Simulation summary

| formula | symmetry | functional | result |
|---|---|---|---|
| tetragonal TlIn2Br2Cl | I4/mmm | r2SCAN+rVV10 | absolute value of the nuclear quadrupole coupling constant of chlorine 0.142 MHz; max. NQR freq. (Cl) 0.071 MHz |
| hexagonal calcium telluride | P63/mmc | r2SCAN+rVV10 | Ca–Te nearest-neighbor distance 3.19 angstrom |